NaBaTiBiO₆ (F4̄3m) | r²SCAN0 | calculated direct gap E_g,dir: 3.212 eV
Zr3SiO8 (P2/m) | revPBE | calculated direct gap E_g,dir: 2.733 eV